Calculated properties

formula  system  theory  remark  result
bare β-Si3N4 (10-10) surface  N atom (bonded to H and 2 C, and to Si of the surface) of intact adsorbed HNMe2, adsorbate coverage of 0.76 per nm²  PBEsol ΔSCF on r2SCAN+rVV10 geometries  not checked against measurements; a bond of the surface opens  N 1s binding energy shift referenced to N bonded to H and 2 C in gaseous HNMe2 3.10 eV
hydroxylated monoclinic ZrO2(-111), with 4.5 bridging OH per nm²  N atom (in C9H17N2Zr; bonded to 2 C and Zr, and to Zr of the surface; one of 2 alike) of the adsorbed product of the step O-H* + ZrCp(NMe2)3 → O-Zr(C5H5)(NMe2)2* + HNMe2, coverage 0.75 per nm²  HSE06 ΔSCF on r2SCAN+rVV10 geometries  not checked against measurements; the product may have lower forms  N 1s core-level binding-energy shift relative to N bonded to 2 C and Zr in gaseous ZrCp(NMe2)3, averaged over 3 such atoms -0.12 eV
hydroxylated anatase TiO2(001), with 4.7 terminal OH per nm²  N atom (bonded to H and 2 C) of intact adsorbed imidazole, coverage 0.78 per nm²  HSE06 ΔSCF on r2SCAN+rVV10 geometries  not checked against measurements; the real surface's full reconstruction is left out  core-level N 1s binding-energy shift (relative to N bonded to H and 2 C in gaseous imidazole) 0.44 eV
clean Ir(111)  N atom (in C8H24N4Ta; bonded to 2 C and Ta; one of 2 alike) of the adsorbed product of the step Ta(NMe2)5 → Ta(NMe2)4* + NMe2*, adsorbate coverage of 0.98 per nm²  PBEsol ΔSCF on r2SCAN+rVV10 geometries  not checked against measurements; the product may have lower forms; a charge-transfer final state, so the main line may lie higher  core-level N 1s binding-energy shift (relative to N bonded to 2 C and Ta in gaseous Ta(NMe2)5, a mean over 5 such atoms, after adding the adsorbate-free surface's work function) 0.69 eV